According to HSE06 ΔSCF, an O atom (bonded to 1 Si at 1.60 Å and 1 Sb at 1.94 Å with an angle of 149°; bonded to the added Sb; 1.9 Å into the amorphous SiO2 from the interface) at a Si dangling bond (backed by two O and one Si) with Sb in place of the Si (charge 0; 1.7 Å into the amorphous SiO2 from the interface) in a stack of SiO2 on Si(110) (remark: atoms' shifts narrowly missed their lab check; one small model of the interface) has an O 1s BE shift vs. the same atom without the defect of -0.96 eV.